Calculated properties

r2SCAN run on orthorhombic LuPd2Si (211) in #62 finished: work function Φ = 4.19 eV